Compound & Space group & System & Functional & Remark & Substitution energy [eV] \\
\hline
Nb3Mo & Fm-3m & vanadium at the Mo position, 1 in 8 & HSE06 hybrid DFT & - & 0.46 \\
MoAl5 & C2/c & Au at the Al position (next to 10 Al and 2 Mo), 1 in 30 & HSE06 hybrid DFT & doubtful: it includes the strain energy of another functional's geometry & -0.43 \\
Ba2AuInO4 & P4/mmm & Al at the In position, 1 in 4 & mBEEF & doubtful: it includes the strain energy of another functional's geometry & -3.58 \\
CsCl-type FeSi & - & Sb at the Fe position, 1 in 16 & DFT-LDA & doubtful: it includes the strain energy of another functional's geometry & 8.11 \\
Sc3InO6 & R-3 & Y at the Sc position (site 1 of 2), 1 in 12 & MS2 & doubtful: it includes the strain energy of another functional's geometry & 0.30 \\
CoPt2 & P-62m & Au at the Pt position (12-fold site), 1 in 18 & OFR2 & doubtful: it includes the strain energy of another functional's geometry & 0.55 \\
Mg12AuIn3 & P4/mmm & Pb at the In position (site 1 of 2), 1 in 6 & r2SCAN meta-GGA & - & 0.09 \\
Mg8YAg4 & C2/m & Cd at the Mg position (12-fold site), 1 in 16 & r2SCAN+rVV10 & doubtful: it includes the strain energy of another functional's geometry & -0.16 \\
Sn5Ge7Si4 & P3m1 & Sb at the Sn position (next to 3 Si and 1 Sn), 1 in 15 & DFT (PBEsol) & - & 0.66 \\
ZrSi2 & C2/c & Na at the Zr position, 1 in 10 & HSE06 hybrid DFT & - & 3.85 \\
TaMo8 & I4/mmm & W at the Mo position (next to 6 Mo and 2 Ta), 1 in 24 & optB88-vdW & doubtful: it includes the strain energy of another functional's geometry & 0.04 \\
Sn2GeSi & I212121 & Bi at the Sn position (next to 2 Ge and 2 Sn), 1 in 16 & PET-MAD-S 1.6+D3(BJ) (machine-learned potential) & - & 0.60 \\
cuprite Cu2O & - & P at the Cu position, 1 in 32 & r2SCAN+rVV10 & - & 1.59 \\
Cd5S3Te2 & Cm & Sb at the Te position, 1 in 6 & DFT (PBEsol) & - & 1.47 \\
MoCr4Pt & F-43m & Fe at the Cr position, 1 in 16 & optB88-vdW & doubtful & -0.18 \\
Nb3WV2C6 & Pm & Mo substituting for Nb (site 3 of 3), 1 in 6 & r2SCAN+SOC & - & 1.47 \\